orthorhombic AlGa$_{5}$Mo$_{12}$Ta$_{6}$B$_{24}$ (Pmmm, No. 47) | DFT (r2SCAN) | formation energy -0.5 eV atom⁻¹
orthorhombic Be$_{4}$NaN$_{3}$ (Cmcm, No. 63) | DFT (r2SCAN) | formation energy -1.1 eV atom⁻¹
triclinic Ta$_{2}$MgLa$_{2}$Ca$_{3}$O$_{12}$ (P1, No. 1) | DFT (r2SCAN) | formation energy -3.4 eV atom⁻¹
triclinic HfC$_{2}$O$_{6}$ (P-1, No. 2) | r²SCAN+rVV10 | formation energy -2.2 eV atom⁻¹
orthorhombic Na$_{2}$C$_{2}$ (Immm, No. 71) | LAK | formation energy 0.1 eV atom⁻¹; vs experiment: Na2C2 (I41/acd): formation enthalpy = 17.16 kJ/mol, or 0.04446 eV/atom (298 K)
monoclinic Pd$_{9}$Ni$_{2}$MgTe$_{2}$ (C2/m, No. 12) | DFT (r2SCAN) | formation energy -0.3 eV atom⁻¹
Ta2NiO4Se2 (C2/m) | r²SCAN+rVV10 | formation energy -2.1 eV atom⁻¹
tetragonal V$_{2}$PtO$_{6}$ (P4$_{2}$/mnm, No. 136) | DFT (r2SCAN) | formation energy -2.0 eV atom⁻¹